| Formula | System | Method | Remark | Result |
|---|---|---|---|---|
| gaseous NS | name: nitrogen monosulfide | G0W0@ωB97X-D3(BJ)//ωB97X-D3(BJ) | not checked against measurements | binding energy of occupied level 7 (counted from the highest, with levels of like energy grouped) 19.0 eV; binding energy of occupied level 8 (counted from the highest, with levels of like energy grouped) 20.0 eV; binding energy of occupied level 9 (counted from the highest, with levels of like energy grouped) 28.5 eV; binding energy of occupied level 10 (counted from the highest, with levels of like energy grouped) 29.1 eV |
| gaseous IrF3 | name: iridium trifluoride | G0W0@ωB97X-D3(BJ)//ωB97X-D3(BJ) | not checked against measurements | binding energy of occupied level 7 (counted from the highest, with levels of like energy grouped) 15.3 eV; binding energy of occupied level 8 (counted from the highest, with levels of like energy grouped) 15.3 eV; binding energy of occupied level 9 (counted from the highest, with levels of like energy grouped) 15.9 eV; binding energy of occupied level 10 (counted from the highest, with levels of like energy grouped) 16.1 eV; binding energy of occupied level 11 (counted from the highest, with levels of like energy grouped) 16.7 eV; binding energy of occupied level 12 (counted from the highest, with levels of like energy grouped) 16.9 eV |
| gaseous Ir(EtCp)(cod) | name: (1,5-cyclooctadiene)(ethylcyclopentadienyl)iridium | G0W0@ωB97X-D3(BJ)//ωB97X-D3(BJ) | not checked against measurements | binding energy of occupied level 7 (counted from the highest, with levels of like energy grouped) 10.0 eV; binding energy of occupied level 8 (counted from the highest, with levels of like energy grouped) 10.9 eV; binding energy of occupied level 9 (counted from the highest, with levels of like energy grouped) 12.0 eV; binding energy of occupied level 10 (counted from the highest, with levels of like energy grouped) 12.3 eV; binding energy of occupied level 11 (counted from the highest, with levels of like energy grouped) 12.4 eV; binding energy of occupied level 12 (counted from the highest, with levels of like energy grouped) 12.7 eV |
| gaseous Ni(CO)(PF3) | name: carbonyl(trifluorophosphine)nickel | G0W0@ωB97X-D3(BJ)//ωB97X-D3(BJ) | not checked against measurements | binding energy of occupied level 7 (counted from the highest, with levels of like energy grouped) 15.6 eV; binding energy of occupied level 8 (counted from the highest, with levels of like energy grouped) 15.8 eV; binding energy of occupied level 9 (counted from the highest, with levels of like energy grouped) 16.1 eV; binding energy of occupied level 10 (counted from the highest, with levels of like energy grouped) 16.2 eV; binding energy of occupied level 11 (counted from the highest, with levels of like energy grouped) 17.4 eV; binding energy of occupied level 12 (counted from the highest, with levels of like energy grouped) 18.6 eV |
| gaseous Ru(OMe)2 | name: dimethoxoruthenium | G0W0@ωB97X-D3(BJ)//ωB97X-D3(BJ) | not checked against measurements | binding energy of occupied level 7 (counted from the highest, with levels of like energy grouped) 10.5 eV; binding energy of occupied level 8 (counted from the highest, with levels of like energy grouped) 10.6 eV; binding energy of occupied level 9 (counted from the highest, with levels of like energy grouped) 10.8 eV; binding energy of occupied level 10 (counted from the highest, with levels of like energy grouped) 11.3 eV; binding energy of occupied level 11 (counted from the highest, with levels of like energy grouped) 11.4 eV; binding energy of occupied level 12 (counted from the highest, with levels of like energy grouped) 12.0 eV |
| gaseous SeH(NCO) | name: hydrido(isocyanato)selenium | G0W0@ωB97X-D3(BJ)//ωB97X-D3(BJ) | - | binding energy of occupied level 7 (counted from the highest, with levels of like energy grouped) 16.8 eV; binding energy of occupied level 8 (counted from the highest, with levels of like energy grouped) 17.8 eV |
| gaseous FeF2(CO)3 | name: tricarbonyldifluoroiron | G0W0@ωB97X-D3(BJ)//ωB97X-D3(BJ) | not checked against measurements | binding energy of occupied level 7 (counted from the highest, with levels of like energy grouped) 12.3 eV; binding energy of occupied level 8 (counted from the highest, with levels of like energy grouped) 12.6 eV; binding energy of occupied level 9 (counted from the highest, with levels of like energy grouped) 12.9 eV; binding energy of occupied level 10 (counted from the highest, with levels of like energy grouped) 13.2 eV; binding energy of occupied level 11 (counted from the highest, with levels of like energy grouped) 13.3 eV; binding energy of occupied level 12 (counted from the highest, with levels of like energy grouped) 13.9 eV |
| gaseous Nb(NH2)5 | name: pentaamidoniobium | G0W0@ωB97X-D3(BJ)//ωB97X-D3(BJ) | not checked against measurements | binding energy of occupied level 7 (counted from the highest, with levels of like energy grouped) 13.4 eV; binding energy of occupied level 8 (counted from the highest, with levels of like energy grouped) 15.3 eV; binding energy of occupied level 9 (counted from the highest, with levels of like energy grouped) 16.0 eV; binding energy of occupied level 10 (counted from the highest, with levels of like energy grouped) 16.2 eV; binding energy of occupied level 11 (counted from the highest, with levels of like energy grouped) 25.1 eV; binding energy of occupied level 12 (counted from the highest, with levels of like energy grouped) 25.8 eV |
| gaseous Mo(NtBu)(NMe2) | name: (tert-butylimido)(dimethylamido)molybdenum | G0W0@ωB97X-D3(BJ)//ωB97X-D3(BJ) | not checked against measurements | binding energy of occupied level 7 (counted from the highest, with levels of like energy grouped) 9.2 eV; binding energy of occupied level 8 (counted from the highest, with levels of like energy grouped) 9.5 eV; binding energy of occupied level 9 (counted from the highest, with levels of like energy grouped) 9.9 eV; binding energy of occupied level 10 (counted from the highest, with levels of like energy grouped) 11.1 eV; binding energy of occupied level 11 (counted from the highest, with levels of like energy grouped) 11.3 eV; binding energy of occupied level 12 (counted from the highest, with levels of like energy grouped) 12.0 eV |
| gaseous SiMe3F | name: fluorotrimethylsilane | G0W0@ωB97X-D3(BJ)//ωB97X-D3(BJ) | - | binding energy of occupied level 7 (counted from the highest, with levels of like energy grouped) 17.7 eV |
| gaseous Se(NH2)2 | name: diamidoselenium | G0W0@ωB97X-D3(BJ)//ωB97X-D3(BJ) | - | binding energy of occupied level 7 (counted from the highest, with levels of like energy grouped) 17.2 eV |
| gaseous GeH3Ph | name: phenylgermane | G0W0@ωB97X-D3(BJ)//ωB97X-D3(BJ) | - | binding energy of occupied level 7 (counted from the highest, with levels of like energy grouped) 14.6 eV; binding energy of occupied level 8 (counted from the highest, with levels of like energy grouped) 15.2 eV; binding energy of occupied level 9 (counted from the highest, with levels of like energy grouped) 15.5 eV; binding energy of occupied level 10 (counted from the highest, with levels of like energy grouped) 17.0 eV; binding energy of occupied level 11 (counted from the highest, with levels of like energy grouped) 18.3 eV; binding energy of occupied level 12 (counted from the highest, with levels of like energy grouped) 19.7 eV |
| gaseous PtS2 | name: platinum disulfide | G0W0@ωB97X-D3(BJ)//ωB97X-D3(BJ) | not checked against measurements; spin-contaminated | binding energy of occupied level 7 (counted from the highest, with levels of like energy grouped) 21.3 eV; binding energy of occupied level 8 (counted from the highest, with levels of like energy grouped) 22.9 eV |
| gaseous AuCl(CNMe) | name: chloro(methyl isocyanide)gold | G0W0@ωB97X-D3(BJ)//ωB97X-D3(BJ) | not checked against measurements | binding energy of occupied level 7 (counted from the highest, with levels of like energy grouped) 16.9 eV; binding energy of occupied level 8 (counted from the highest, with levels of like energy grouped) 17.6 eV; binding energy of occupied level 9 (counted from the highest, with levels of like energy grouped) 19.8 eV; binding energy of occupied level 10 (counted from the highest, with levels of like energy grouped) 23.1 eV; binding energy of occupied level 11 (counted from the highest, with levels of like energy grouped) 26.2 eV; binding energy of occupied level 12 (counted from the highest, with levels of like energy grouped) 31.4 eV |
| gaseous Mo(O2CH)3 | name: tris(formato)molybdenum | G0W0@ωB97X-D3(BJ)//ωB97X-D3(BJ) | not checked against measurements | binding energy of occupied level 7 (counted from the highest, with levels of like energy grouped) 13.4 eV; binding energy of occupied level 8 (counted from the highest, with levels of like energy grouped) 15.6 eV; binding energy of occupied level 9 (counted from the highest, with levels of like energy grouped) 16.0 eV; binding energy of occupied level 10 (counted from the highest, with levels of like energy grouped) 16.6 eV; binding energy of occupied level 11 (counted from the highest, with levels of like energy grouped) 17.0 eV; binding energy of occupied level 12 (counted from the highest, with levels of like energy grouped) 17.6 eV |
| gaseous SiH2(tBu) | name: (tert-butyl)dihydridosilicon | G0W0@ωB97X-D3(BJ)//ωB97X-D3(BJ) | not checked against measurements | binding energy of occupied level 7 (counted from the highest, with levels of like energy grouped) 12.4 eV; binding energy of occupied level 8 (counted from the highest, with levels of like energy grouped) 13.3 eV; binding energy of occupied level 9 (counted from the highest, with levels of like energy grouped) 13.9 eV; binding energy of occupied level 10 (counted from the highest, with levels of like energy grouped) 15.0 eV; binding energy of occupied level 11 (counted from the highest, with levels of like energy grouped) 15.3 eV; binding energy of occupied level 12 (counted from the highest, with levels of like energy grouped) 16.9 eV |
| gaseous TiCl3(dmp) | name: trichloro(3-dimethylaminopropyl)titanium | G0W0@ωB97X-D3(BJ)//ωB97X-D3(BJ) | not checked against measurements | binding energy of occupied level 7 (counted from the highest, with levels of like energy grouped) 11.9 eV; binding energy of occupied level 8 (counted from the highest, with levels of like energy grouped) 12.3 eV; binding energy of occupied level 9 (counted from the highest, with levels of like energy grouped) 12.7 eV; binding energy of occupied level 10 (counted from the highest, with levels of like energy grouped) 13.1 eV; binding energy of occupied level 11 (counted from the highest, with levels of like energy grouped) 13.4 eV; binding energy of occupied level 12 (counted from the highest, with levels of like energy grouped) 14.0 eV |
| gaseous Ru(CO)5 | name: pentacarbonylruthenium | G0W0@ωB97X-D3(BJ)//ωB97X-D3(BJ) | not checked against measurements | binding energy of occupied level 7 (counted from the highest, with levels of like energy grouped) 16.7 eV; binding energy of occupied level 8 (counted from the highest, with levels of like energy grouped) 17.1 eV; binding energy of occupied level 9 (counted from the highest, with levels of like energy grouped) 19.0 eV; binding energy of occupied level 10 (counted from the highest, with levels of like energy grouped) 19.5 eV; binding energy of occupied level 11 (counted from the highest, with levels of like energy grouped) 19.8 eV; binding energy of occupied level 12 (counted from the highest, with levels of like energy grouped) 35.1 eV |
| gaseous SOCl | name: chlorooxosulfur | G0W0@ωB97X-D3(BJ)//ωB97X-D3(BJ) | not checked against measurements | binding energy of occupied level 7 (counted from the highest, with levels of like energy grouped) 14.6 eV; binding energy of occupied level 8 (counted from the highest, with levels of like energy grouped) 15.5 eV; binding energy of occupied level 9 (counted from the highest, with levels of like energy grouped) 15.9 eV; binding energy of occupied level 10 (counted from the highest, with levels of like energy grouped) 16.2 eV; binding energy of occupied level 11 (counted from the highest, with levels of like energy grouped) 16.6 eV; binding energy of occupied level 12 (counted from the highest, with levels of like energy grouped) 20.9 eV |
| gaseous GeMe3(Me-amd) | name: (N,N'-dimethylacetamidinato)trimethylgermane | G0W0@ωB97X-D3(BJ)//ωB97X-D3(BJ) | - | binding energy of occupied level 7 (counted from the highest, with levels of like energy grouped) 13.5 eV; binding energy of occupied level 8 (counted from the highest, with levels of like energy grouped) 13.7 eV; binding energy of occupied level 9 (counted from the highest, with levels of like energy grouped) 14.0 eV; binding energy of occupied level 10 (counted from the highest, with levels of like energy grouped) 14.0 eV; binding energy of occupied level 11 (counted from the highest, with levels of like energy grouped) 14.6 eV; binding energy of occupied level 12 (counted from the highest, with levels of like energy grouped) 15.1 eV |
| gaseous Cu(nacnac)(PH3) | name: (N,N'-dimethyl-2,4-pentanediiminato)(phosphine)copper | G0W0@ωB97X-D3(BJ)//ωB97X-D3(BJ) | not checked against measurements | binding energy of occupied level 7 (counted from the highest, with levels of like energy grouped) 9.8 eV; binding energy of occupied level 8 (counted from the highest, with levels of like energy grouped) 10.3 eV; binding energy of occupied level 9 (counted from the highest, with levels of like energy grouped) 10.6 eV; binding energy of occupied level 10 (counted from the highest, with levels of like energy grouped) 11.0 eV; binding energy of occupied level 11 (counted from the highest, with levels of like energy grouped) 12.2 eV; binding energy of occupied level 12 (counted from the highest, with levels of like energy grouped) 12.3 eV |
| gaseous MoBr5 | name: molybdenum pentabromide | G0W0@ωB97X-D3(BJ)//ωB97X-D3(BJ) | not checked against measurements | binding energy of occupied level 7 (counted from the highest, with levels of like energy grouped) 11.8 eV; binding energy of occupied level 8 (counted from the highest, with levels of like energy grouped) 12.2 eV; binding energy of occupied level 9 (counted from the highest, with levels of like energy grouped) 12.7 eV; binding energy of occupied level 10 (counted from the highest, with levels of like energy grouped) 13.1 eV; binding energy of occupied level 11 (counted from the highest, with levels of like energy grouped) 13.1 eV; binding energy of occupied level 12 (counted from the highest, with levels of like energy grouped) 13.3 eV |
| gaseous Zr(SMe)4 | name: tetrakis(methanethiolato)zirconium | G0W0@ωB97X-D3(BJ)//ωB97X-D3(BJ) | not checked against measurements | binding energy of occupied level 7 (counted from the highest, with levels of like energy grouped) 15.4 eV; binding energy of occupied level 8 (counted from the highest, with levels of like energy grouped) 19.8 eV; binding energy of occupied level 9 (counted from the highest, with levels of like energy grouped) 24.0 eV; binding energy of occupied level 10 (counted from the highest, with levels of like energy grouped) 36.9 eV |
| gaseous TiF(OH)3 | name: fluorotrihydroxotitanium | G0W0@ωB97X-D3(BJ)//ωB97X-D3(BJ) | not checked against measurements | binding energy of occupied level 7 (counted from the highest, with levels of like energy grouped) 30.8 eV; binding energy of occupied level 8 (counted from the highest, with levels of like energy grouped) 35.0 eV |
| gaseous Zn(tBu) | name: (tert-butyl)zinc | G0W0@ωB97X-D3(BJ)//ωB97X-D3(BJ) | not checked against measurements | binding energy of occupied level 7 (counted from the highest, with levels of like energy grouped) 15.0 eV; binding energy of occupied level 8 (counted from the highest, with levels of like energy grouped) 15.2 eV; binding energy of occupied level 9 (counted from the highest, with levels of like energy grouped) 15.4 eV; binding energy of occupied level 10 (counted from the highest, with levels of like energy grouped) 16.0 eV; binding energy of occupied level 11 (counted from the highest, with levels of like energy grouped) 16.1 eV; binding energy of occupied level 12 (counted from the highest, with levels of like energy grouped) 16.2 eV |
| gaseous Ni(MeCp)F | name: fluoro(methylcyclopentadienyl)nickel | G0W0@ωB97X-D3(BJ)//ωB97X-D3(BJ) | not checked against measurements | binding energy of occupied level 7 (counted from the highest, with levels of like energy grouped) 11.2 eV; binding energy of occupied level 8 (counted from the highest, with levels of like energy grouped) 11.6 eV; binding energy of occupied level 9 (counted from the highest, with levels of like energy grouped) 11.8 eV; binding energy of occupied level 10 (counted from the highest, with levels of like energy grouped) 12.1 eV; binding energy of occupied level 11 (counted from the highest, with levels of like energy grouped) 12.5 eV; binding energy of occupied level 12 (counted from the highest, with levels of like energy grouped) 12.9 eV |
| gaseous OsI2 | name: osmium diiodide | G0W0@ωB97X-D3(BJ)//ωB97X-D3(BJ) | not checked against measurements | binding energy of occupied level 7 (counted from the highest, with levels of like energy grouped) 12.1 eV; binding energy of occupied level 8 (counted from the highest, with levels of like energy grouped) 12.7 eV; binding energy of occupied level 9 (counted from the highest, with levels of like energy grouped) 12.8 eV; binding energy of occupied level 10 (counted from the highest, with levels of like energy grouped) 13.5 eV; binding energy of occupied level 11 (counted from the highest, with levels of like energy grouped) 20.9 eV; binding energy of occupied level 12 (counted from the highest, with levels of like energy grouped) 21.5 eV |
| gaseous TaCl3(OEt) | name: trichloro(ethoxo)tantalum | G0W0@ωB97X-D3(BJ)//ωB97X-D3(BJ) | not checked against measurements | binding energy of occupied level 7 (counted from the highest, with levels of like energy grouped) 12.6 eV; binding energy of occupied level 8 (counted from the highest, with levels of like energy grouped) 12.6 eV; binding energy of occupied level 9 (counted from the highest, with levels of like energy grouped) 13.0 eV; binding energy of occupied level 10 (counted from the highest, with levels of like energy grouped) 13.2 eV; binding energy of occupied level 11 (counted from the highest, with levels of like energy grouped) 13.8 eV; binding energy of occupied level 12 (counted from the highest, with levels of like energy grouped) 14.3 eV |
| gaseous MoO2Br2 | name: dibromodioxomolybdenum | G0W0@ωB97X-D3(BJ)//ωB97X-D3(BJ) | not checked against measurements | binding energy of occupied level 7 (counted from the highest, with levels of like energy grouped) 14.1 eV; binding energy of occupied level 8 (counted from the highest, with levels of like energy grouped) 14.5 eV; binding energy of occupied level 9 (counted from the highest, with levels of like energy grouped) 14.8 eV; binding energy of occupied level 10 (counted from the highest, with levels of like energy grouped) 15.2 eV; binding energy of occupied level 11 (counted from the highest, with levels of like energy grouped) 15.6 eV; binding energy of occupied level 12 (counted from the highest, with levels of like energy grouped) 24.8 eV |
| gaseous GeMe(NH2)2 | name: diamido(methyl)germanium | G0W0@ωB97X-D3(BJ)//ωB97X-D3(BJ) | not checked against measurements | binding energy of occupied level 7 (counted from the highest, with levels of like energy grouped) 11.8 eV; binding energy of occupied level 8 (counted from the highest, with levels of like energy grouped) 13.0 eV; binding energy of occupied level 9 (counted from the highest, with levels of like energy grouped) 14.3 eV; binding energy of occupied level 10 (counted from the highest, with levels of like energy grouped) 16.1 eV; binding energy of occupied level 11 (counted from the highest, with levels of like energy grouped) 16.4 eV; binding energy of occupied level 12 (counted from the highest, with levels of like energy grouped) 16.9 eV |
| gaseous TaF4(NH2) | name: amidotetrafluorotantalum | G0W0@ωB97X-D3(BJ)//ωB97X-D3(BJ) | not checked against measurements | binding energy of occupied level 7 (counted from the highest, with levels of like energy grouped) 16.2 eV; binding energy of occupied level 8 (counted from the highest, with levels of like energy grouped) 16.4 eV; binding energy of occupied level 9 (counted from the highest, with levels of like energy grouped) 16.9 eV; binding energy of occupied level 10 (counted from the highest, with levels of like energy grouped) 17.0 eV; binding energy of occupied level 11 (counted from the highest, with levels of like energy grouped) 17.6 eV; binding energy of occupied level 12 (counted from the highest, with levels of like energy grouped) 18.2 eV |
| gaseous Mo(PhEt)(CO)2 | name: dicarbonyl(ethylbenzene)molybdenum | G0W0@ωB97X-D3(BJ)//ωB97X-D3(BJ) | not checked against measurements | binding energy of occupied level 7 (counted from the highest, with levels of like energy grouped) 13.3 eV; binding energy of occupied level 8 (counted from the highest, with levels of like energy grouped) 13.5 eV; binding energy of occupied level 9 (counted from the highest, with levels of like energy grouped) 13.8 eV; binding energy of occupied level 10 (counted from the highest, with levels of like energy grouped) 14.3 eV; binding energy of occupied level 11 (counted from the highest, with levels of like energy grouped) 14.6 eV; binding energy of occupied level 12 (counted from the highest, with levels of like energy grouped) 14.6 eV |